First-principles data

| Compound | Space group | Functional | Incompressibility [GPa] |
|---|---|---|---|
| TaW2Mo | Imm2 | EAM (force field) | 260 |
| InAlPt₂Pd₄ | I4/mmm | r2SCAN | 191 |
| KRb₃C₄O₄ | Amm2 | SevenNet-0 (machine-learned potential) | 19 |
| FeV₃Nb₂ | P6₃/mmc | PBEsol | 217 |
| ordered K₀.₇₅Na₀.₂₅H | Pm3̄m | CHGNet 0.3.0 (machine-learned potential) | 13 |
| ordered K₀.₅Na₀.₅H | P4/mmm | PBEsol | 19 |
| ZnPdZrMg | F4̄3m | PET-OMat-S (machine-learned potential) | 103 |
| Mn₅VTa₄ | P4/mmm | PBEsol | 258 |
| Bi₂MgBa₂ | Ibam | PET-MAD-S 1.6 (machine-learned potential) | 27 |
| Pd3Ag8 | C2/m | PET-OMat-S (machine-learned potential) | 106 |
| AlZnAu₂La | I4̄m2 | PBEsol | 101 |
| Ca2SnTe3 | Immm | r2SCAN | 41 |
| CsKTi2O12I2 | C2 | SevenNet-l3i5 (machine-learned potential) | 47 |
| SbH₄I | P4/nmm | rev-vdW-DF2 | 16 |
| AuPd₂Ba | R3̄m | PBEsol | 61 |
| Ag₃Pd₂Pt | P3̄m1 | HSE06 | 137 |